Computed values

We ran r2SCAN on Sc2TlN in P63/mmc and found that its phonon-limited resistivity at 300 K along the best direction in r2SCAN is 15.64 μΩ cm.
We ran r2SCAN on Sc2NCl2 in P-3m1 and found that its phonon-limited resistivity at 300 K along the best direction in r2SCAN is 26.98 μΩ cm, its ratio of the highest to the lowest resistivity by direction in r2SCAN is 80.78, its phonon-limited resistivity at 77 K by Ziman's formula in r2SCAN is 2.62 μΩ cm, its rise of the phonon-limited resistivity with temperature at 300 K in r2SCAN is 0.44 % per K, its Drude lifetime of the electrons at 300 K in r2SCAN is 11.2 fs and its plasma energy in r2SCAN is 3.29 eV.
We ran r2SCAN on CuSiP2 in I-42d and found that its phonon-limited resistivity at 300 K along the best direction in r2SCAN is 36.50 μΩ cm, its ratio of the highest to the lowest resistivity by direction in r2SCAN is 1.26, its phonon-limited resistivity at 77 K by Ziman's formula in r2SCAN is 6.59 μΩ cm, its rise of the phonon-limited resistivity with temperature at 300 K is 0.384 % per K, its Drude lifetime of the electrons at 300 K in r2SCAN is 7.3 fs and its plasma energy in r2SCAN is 3.97 eV.
When D019 YAl3 in P63/mmc is calculated with r2SCAN, the phonon-limited resistivity at 300 K along the best direction in r2SCAN is 9.52 μΩ cm, the ratio of the highest to the lowest resistivity by direction in r2SCAN is 2.44, the phonon-limited resistivity at 77 K by Ziman's formula in r2SCAN is 1.76 μΩ cm, the rise of the phonon-limited resistivity with temperature at 300 K in r2SCAN is 0.39 % per K, the Drude lifetime of the electrons at 300 K in r2SCAN is 15.7 fs and the plasma energy in r2SCAN is 4.45 eV.
When C49 ZrSi<sub>2</sub> is calculated with r2SCAN, the phonon-limited resistivity at 300 K along the best direction in r2SCAN is 12.49 μΩ cm, the ratio of the highest to the lowest resistivity by direction in r2SCAN is 2.79, the phonon-limited resistivity at 77 K by Ziman's formula is 1.39 μΩ cm, the rise of the phonon-limited resistivity with temperature at 300 K in r2SCAN is 0.411 % per K, the Drude lifetime of the electrons at 300 K in r2SCAN is 20.6 fs and the plasma energy in r2SCAN is 3.74 eV.
We ran r2SCAN on LiThB in P-62m and found that its phonon-limited resistivity at 300 K along the best direction in r2SCAN is 103.80 μΩ cm, its ratio of the highest to the lowest resistivity by direction in r2SCAN is 1.65, its phonon-limited resistivity at 77 K by Ziman's formula in r2SCAN is 19.27 μΩ cm, its rise of the phonon-limited resistivity with temperature at 300 K in r2SCAN is 0.39 % per K, its Drude lifetime of the electrons at 300 K in r2SCAN is 12.3 fs and its plasma energy in r2SCAN is 1.68 eV.
We ran r2SCAN on Ni3Sn in P63/mmc and found that its phonon-limited resistivity at 300 K along the best direction in r2SCAN is 6.96 μΩ cm, its ratio of the highest to the lowest resistivity by direction in r2SCAN is 2.47, its phonon-limited resistivity at 77 K by Ziman's formula in r2SCAN is 1.68 μΩ cm, its rise of the phonon-limited resistivity with temperature at 300 K in r2SCAN is 0.365 % per K, its Drude lifetime of the electrons at 300 K in r2SCAN is 25.7 fs and its plasma energy in r2SCAN is 4.06 eV.
We ran r2SCAN on LiPtCu<sub>6</sub> in P4/mmm and found that its phonon-limited resistivity at 300 K along the best direction in r2SCAN is 3.80 μΩ cm, its ratio of the highest to the lowest resistivity by direction in r2SCAN is 1.23, its phonon-limited resistivity at 77 K by Ziman's formula is 0.62 μΩ cm, its rise of the phonon-limited resistivity with temperature at 300 K in r2SCAN is 0.368 % per K, its Drude lifetime of the electrons at 300 K in r2SCAN is 33.7 fs and its plasma energy in r2SCAN is 5.99 eV.